Calculated properties

- Hf3NbCN3 (Amm2), -1.5% biaxial strain in the (001) plane: PBEsol D(E) averaged from about 0.2 eV below to about 0.2 eV above E$_{F}$ 0.288 states/eV per atom, strain energy 11.86 meV per atom, average in-plane stress (tensile positive) -11.45 GPa
- hcp Cu, under biaxial strain of +1.5% in the (0001) plane: ADP (force field) minimum optical phonon frequency ω$_{min}$ at the Γ point (imaginary modes negative) 117.2 1/cm
- ordered W$_{0.5}$Mo$_{0.5}$P$_{0.5}$As$_{1.5}$ (Cm): PBEsol D(E) averaged from about 0.2 eV below to about 0.2 eV above E$_{F}$ 0.310 states/eV per atom
- TiSn2NbSe8 (P3m1), on the lattice of TiSn2NbS8: r2SCAN+D3(BJ) elastic stiffness c33 101.4 GPa, elastic stiffness c44 24.32 GPa, ν$_{H}$ 0.284
- C$_{2}$H$_{6}$Cd (P2$_{1}$/c): TASK computed VBM–CBM gap 5.31 eV
- Co$_{2}$NbPb (Fm-3m): HSE06 D(E) averaged from about 0.2 eV below to about 0.2 eV above E$_{F}$ 0.199 states/eV per atom, spin polarization near E$_{F}$ 97.15 %, maximum spin magnetic moment on a single atom 1.617 μB
- FeLaSi (P4/nmm): r2SCAN D(E) averaged from about 0.2 eV below to about 0.2 eV above E$_{F}$ 0.914 states/eV per atom
- Br$_{2}$S$_{2}$Ti (C2/m): rev-vdW-DF2 reciprocal of the direction-averaged inverse hole effective mass 2.481 mₑ
- Cu$_{5}$Ni$_{2}$Pt (I4/mmm): r2SCAN crystal density 11.18 g/cc, mean nearest-neighbour distance 2.495 Å, a 3.624 Å, unit-cell edge length c 14.25 Å, average of the 12 shortest interatomic distances from the Pt site 2.592 Å
- ordered Sn$_{2}$CdS$_{1.5}$Te$_{1.5}$ (P3m1): HSE06 (remark: doubtful) computed VBM–CBM gap 0.42 eV
- Ni$_{7}$Pt (P-6m2): PBEsol crystal density 11.34 g/cc, mean nearest-neighbour distance 2.475 Å, a 5.004 Å, unit-cell edge length c 4.091 Å, average of the 12 shortest interatomic distances from the Pt site 2.514 Å
- O$_{11}$Sc$_{2}$Si$_{4}$ (P-1): r2SCAN+D3(BJ) atomic volume 14.3 Å³ per atom
- Au$_{2}$GeSe$_{3}$ (Cm): PBEsol D(E) averaged from about 0.4 eV below to about 0.4 eV above E$_{F}$ 0.344 states/eV per atom
- Ba4Co4SiGe3 (I4mm): optB88-vdW D(E) averaged from about 0.4 eV below to about 0.4 eV above E$_{F}$ 0.763 states/eV per atom
- Al$_{2}$Se$_{3}$ (Pna2$_{1}$): TPSSh computed min. direct gap 1.865 eV; vs experiment: Al2Se3 (defect wurtzite, P63mc): band gap 3.1 eV (300 K)
- BaBi (P63/mmc): vdW-DF-C09 elastic stiffness c44 21.90 GPa, ν$_{H}$ 0.340
- ordered Cd$_{0.5}$Zn$_{0.5}$Se$_{0.25}$Te$_{0.75}$ (Amm2): PET-OMat-S+D3(BJ) (machine-learned potential) bulk modulus K 46 GPa
- O$_{3}$PbSn (R-3), +1.5% uniaxial deformation along [1-100]: r2SCAN a 5.504 Å, unit-cell edge length c 19.79 Å, crystal density 7.246 g/cc, mean nearest-neighbour distance 2.111 Å, d$_{min}$(Pb–first shell) 2.270 Å, largest Pb–ligand distance in the first coordination shell 2.280 Å; vs experiment: unstrained O3PbSn (phase not stated): density 8.1 g/cm³
- AgAu$_{8}$Sn$_{2}$ (C2/m): PBEsol enthalpy of formation -0.06 eV atom⁻¹
- Al$_{2}$CuMo (P4/mmm), under biaxial strain of +2.4% in the (100) plane: rSCAN atomic volume 14.1 Å³ per atom
- CrF$_{6}$Pb (R-3m): BEEF-vdW atomic volume 13.9 Å³ per atom
- orthorhombic PdSi, +2.25% uniaxial deformation along [010]: HSE06 computed VBM–CBM gap 0.00 eV; vs experiment: unstrained PdSi (B31, Pnma): band gap 0 eV (a metal, no gap)
- Cu2RhAl3 (P4/mmm), on the lattice of Ru2RhAl3: WC D(E) averaged from about 0.2 eV below to about 0.2 eV above E$_{F}$ 0.331 states/eV per atom
- ordered NiAl$_{0.5}$In$_{0.5}$ (Pmma): r2SCAN a 8.738 Å, b lattice parameter 4.154 Å, unit-cell edge length c 10.20 Å, crystal density 6.976 g/cc, mean nearest-neighbour distance 2.469 Å, d$_{min}$(Al–first shell) 2.397 Å
- GeInZr$_{2}$ (P4/mmm): PET-OMat-S (machine-learned potential) minimum optical phonon frequency ω$_{min}$ at the Γ point (imaginary modes negative) 78.27 1/cm
- RbNaPb2P2 (P3m1): PET-OMat-S (machine-learned potential) elastic stiffness c44 8.77 GPa, ν$_{H}$ 0.270, v$_{L}$ (polycrystal) 2.632 km/s, aggregate shear-wave velocity V$_{S}$ 1.478 km/s, Θ$_{D}$ (elastic) 155.5 K
- Rb3KIn4Sb4H4 (R3m): r2SCAN atomic volume 30.5 Å³ per atom
- Pd$_{6}$STe$_{5}$ (R32): MS1 atomic volume 20.3 Å³ per atom
- K$_{2}$SSe$_{3}$SrZn$_{2}$ (P1), P1 ordering, 44% unlike pairs: SevenNet-0 (machine-learned potential) enthalpy of formation -1.22 eV atom⁻¹
- Cr$_{4}$InNiSe$_{8}$ (F-43m), uniaxial [001] strain of +2.25%, laterally clamped: BEEF-vdW D(E) averaged from about 0.4 eV below to about 0.4 eV above E$_{F}$ 0.486 states/eV per atom, spin polarization near E$_{F}$ -10.89 %, maximum spin magnetic moment on a single atom 3.058 μB
- HgPbTe$_{4}$Zn$_{2}$ (P3m1): BEEF-vdW atomic volume 36.5 Å³ per atom
- AsCa$_{2}$O$_{6}$Ru (C2/m): HSE06 net magnetic moment μ 0.10 Bohr magnetons per atom